Computed values

Within r²SCAN+rVV10, Ba3Sr2LaTe6 in C2/m, #12 is found to have a K_0 of 38 GPa.

CaNiCuZn in R3m, #160 was studied in r²SCAN, where its K_0 equals 66 GPa.

Within r²SCAN, CoP3 in Im-3 is found to have a K_0 of 158 GPa. When CoP3 (Im-3) is measured, the bulk modulus is 152 GPa (skutterudite).

AcAuSbH in P3m1, #156 was studied in r²SCAN, where its K_0 equals 71 GPa.